PBEsol gives Ru2RhNi in P2/m a cell volume per atom of 12.8 A^3/atom.

r2SCAN gives TiPdZn2 in F-43m a λep of 0.325 and an electron MFP at 300 K of 4.796 nm.

PBEsol gives tetragonal In2Te5 in I4/m (remark: doubtful) an average electronic part of the relative permittivity of 16.23 and a n∞ (orientational average) of 4.028.

PBEsol predicts that monoclinic Na2ScSbTe4 in P2/m (remark: doubtful) has an average electronic part of the relative permittivity of 12.44 and a n∞ (orientational average) of 3.527.

MS1 gives monoclinic In2Ga2PNAs2 in Pm an enthalpy of formation of -0.16 eV per atom.

PET-OMat-S (machine-learned potential) predicts that tetragonal Ag2CuIn in I4/mmm (on the lattice of Pd2CuIn) has a lowest zone-center optical phonon frequency (negative if imaginary) of 117.7 cm^-1.

PBEsol gives tetragonal BaIn2Te4 in P4/nbm (remark: doubtful) an effective mass of electrons of 0.24 m0.

r²SCAN-L predicts that orthorhombic Pt2Pd2Cd in Immm has a density of states within about 0.2 eV of the Fermi energy of 1.063 states/eV per atom.

r²SCAN+D3(BJ)-ATM gives monoclinic Ca4TeSF4 in C2/m a computed minimum direct band gap of 2.608 eV.

WC gives zinc-blende GaN (at 12 GPa) a computed minimum direct band gap of 2.008 eV. In experiments on GaN (cubic, F-43m) at ambient pressure, the band gap is 3.3 eV.

r2SCAN predicts that MgCuP in P4/nmm has a hole conductivity effective mass (directional harmonic mean) of 0.197 m0 and a relative energy E_rel (reference: F-43m structure) of -31.89 meV per atom.

PBEsol predicts that orthorhombic HfSi2 in Cmcm (on the lattice of NbSi2) has a lowest zone-center optical phonon frequency (negative if imaginary) of 133.0 cm^-1.

HSE06 predicts that orthorhombic TiHfCN in Pmm2 (on the lattice of TiNbCN) has a computed Eg of 0.00 eV.

PBEsol+DMFT gives tetragonal CaFe2Al3 in P4/mmm (+2.25% shear strain between [110] and [001]) a maximum long-time d-shell magnetic moment in the paramagnetic phase of 1.154 μB, a max. d-shell μ_inst of 1.982 μB and a quasiparticle mass enhancement 1/Z of 2.499.

r2SCAN predicts that tetragonal Li2ZnGeS4 in I-42m has a crystallographic density Dx of 2.953 g/cm³, a mean distance to the closest neighbouring atom of 2.286 Å, a cell length a of 5.273 Å, a cell length c of 11.33 Å and a mean distance between the sulfur site and the 4 closest atoms of 2.343 Å. Measurements on Li2ZnGeS4 (α, orthorhombic) find a density of 2.922 g/cm³ (X-ray density).

PBEsol gives orthorhombic Na3BaCa2P2Sb in Amm2 a hole conductivity effective mass (directional harmonic mean) of 0.389 m0, a shear modulus (VRH average) of 26.32 GPa, a VRH-averaged elastic modulus E of 64.17 GPa, a largest normal-mode wavenumber at the simulation cell's Brillouin-zone center of 240.8 cm^-1, an E_mix (ref. Na3Ba3P2Sb and Na3Ca3P2Sb, both P-62m) of 9.793 meV per atom and a Poisson's ratio (Voigt–Reuss–Hill average) of 0.219.